{"formula": "gaseous SbH2(SiH3)", "case": "name: dihydrido(silyl)antimony", "xc": "ωB97M-V//ωB97X-D3(BJ)", "change in the cation's energy on relaxing from the neutral's geometry [eV]": -0.71}
{"formula": "gaseous MgH(NH2)", "case": "name: amidohydridomagnesium", "xc": "ωB97M-V//ωB97X-D3(BJ)", "change in the cation's energy on relaxing from the neutral's geometry [eV]": -0.28}
{"formula": "gaseous SiMe2I", "case": "name: iododimethylsilicon", "xc": "ωB97M-V//ωB97X-D3(BJ)", "change in the cation's energy on relaxing from the neutral's geometry [eV]": -1.01, "change in the anion's energy on relaxing from the neutral's geometry [eV]": -0.82}
{"formula": "gaseous Ga(NHMe)3", "case": "name: tris(methylamido)gallium", "xc": "ωB97M-V//ωB97X-D3(BJ)", "change in the cation's energy on relaxing from the neutral's geometry [eV]": -0.36}
{"formula": "gaseous Y(MeCp)3", "case": "name: tris(methylcyclopentadienyl)yttrium", "xc": "ωB97M-V//ωB97X-D3(BJ)", "change in the cation's energy on relaxing from the neutral's geometry [eV]": -0.16}
{"formula": "gaseous CHClBrI", "case": "name: bromochloroiodomethane", "xc": "ωB97M-V//ωB97X-D3(BJ)", "change in the cation's energy on relaxing from the neutral's geometry (the cation is rearranged) [eV]": -0.28, "change in the anion's energy on relaxing from the neutral's geometry (the anion is in loosely held pieces) [eV]": -1.21}
{"formula": "gaseous Mg(iPr)Cl", "case": "name: chloro(isopropyl)magnesium", "xc": "ωB97M-V//ωB97X-D3(BJ)", "change in the cation's energy on relaxing from the neutral's geometry [eV]": -0.69}
{"formula": "gaseous Co(OAc)", "case": "name: (acetato)cobalt", "xc": "ωB97M-V//ωB97X-D3(BJ)", "change in the cation's energy on relaxing from the neutral's geometry [eV]": -0.27, "change in the anion's energy on relaxing from the neutral's geometry (the anion is rearranged) [eV]": -0.22}
{"formula": "gaseous ZrMeCl", "case": "name: chloro(methyl)zirconium", "xc": "ωB97M-V//ωB97X-D3(BJ)", "remark": "a ground state's spin is unsure; not a one-electron transition, so may not be a spectrum's first strong band", "change in the cation's energy on relaxing from the neutral's geometry [eV]": -0.23}
{"formula": "gaseous MnO3Cl", "case": "name: chlorotrioxomanganese", "xc": "ωB97M-V//ωB97X-D3(BJ)", "remark": "spin-contaminated", "change in the cation's energy on relaxing from the neutral's geometry (the cation is rearranged) [eV]": -1.64}
{"formula": "gaseous Rh(Me-amd)(CO)2", "case": "name: dicarbonyl(N,N'-dimethylacetamidinato)rhodium", "xc": "ωB97M-V//ωB97X-D3(BJ)", "change in the cation's energy on relaxing from the neutral's geometry [eV]": -0.39}
{"formula": "gaseous SiMe(SH)", "case": "name: methyl(sulfanyl)silicon", "xc": "ωB97M-V//ωB97X-D3(BJ)", "change in the cation's energy on relaxing from the neutral's geometry [eV]": -0.40, "change in the anion's energy on relaxing from the neutral's geometry [eV]": -0.21}
{"formula": "gaseous InH2F", "case": "name: fluorodihydridoindium", "xc": "ωB97M-V//ωB97X-D3(BJ)", "change in the cation's energy on relaxing from the neutral's geometry (the cation is rearranged) [eV]": -3.22, "change in the anion's energy on relaxing from the neutral's geometry [eV]": -0.56}
{"formula": "gaseous Ge(CH2Ph)Cl3", "case": "name: (benzyl)trichlorogermane", "xc": "ωB97M-V//ωB97X-D3(BJ)", "change in the cation's energy on relaxing from the neutral's geometry [eV]": -0.26}
{"formula": "gaseous SiCl3(NH2)", "case": "name: aminotrichlorosilane", "xc": "ωB97M-V//ωB97X-D3(BJ)", "change in the cation's energy on relaxing from the neutral's geometry [eV]": -0.66}
{"formula": "gaseous Ge(NMe2)", "case": "name: (dimethylamido)germanium", "xc": "ωB97M-V//ωB97X-D3(BJ)", "change in the cation's energy on relaxing from the neutral's geometry [eV]": -0.07}
{"formula": "gaseous HfCp2(OMe)", "case": "name: bis(cyclopentadienyl)(methoxo)hafnium", "xc": "ωB97M-V//ωB97X-D3(BJ)", "change in the cation's energy on relaxing from the neutral's geometry [eV]": -0.10}
{"formula": "gaseous MeCp", "case": "name: methylcyclopentadienyl radical", "xc": "ωB97M-V//ωB97X-D3(BJ)", "remark": "a ground state's spin is unsure; spin-contaminated", "change in the cation's energy on relaxing from the neutral's geometry [eV]": 0.01}
{"formula": "gaseous ZrCl4(PMe3)", "case": "name: tetrachloro(trimethylphosphine)zirconium", "xc": "ωB97M-V//ωB97X-D3(BJ)", "change in the cation's energy on relaxing from the neutral's geometry [eV]": -0.97, "change in the anion's energy on relaxing from the neutral's geometry [eV]": -0.45}
{"formula": "gaseous CF3CH2", "case": "name: 2,2,2-trifluoroethyl radical", "xc": "ωB97M-V//ωB97X-D3(BJ)", "change in the cation's energy on relaxing from the neutral's geometry (the cation is rearranged) [eV]": -1.87, "change in the anion's energy on relaxing from the neutral's geometry [eV]": -0.44}
{"formula": "gaseous GeF4(OMe2)", "case": "name: (dimethyl ether)tetrafluorogermanium", "xc": "ωB97M-V//ωB97X-D3(BJ)", "change in the cation's energy on relaxing from the neutral's geometry (the cation is in loosely held pieces) [eV]": -1.53}
{"formula": "gaseous NiCl", "case": "name: nickel monochloride", "xc": "ωB97M-V//ωB97X-D3(BJ)", "remark": "an electronic state is unsure; not a one-electron transition, so may not be a spectrum's first strong band", "change in the cation's energy on relaxing from the neutral's geometry [eV]": -0.06}
{"formula": "gaseous Ga(OAc)3", "case": "name: tris(acetato)gallium", "xc": "ωB97M-V//ωB97X-D3(BJ)", "change in the cation's energy on relaxing from the neutral's geometry (the cation is rearranged) [eV]": -1.17}
{"formula": "gaseous GaMe2(OPh)", "case": "name: dimethyl(phenoxo)gallium", "xc": "ωB97M-V//ωB97X-D3(BJ)", "change in the cation's energy on relaxing from the neutral's geometry [eV]": -0.51}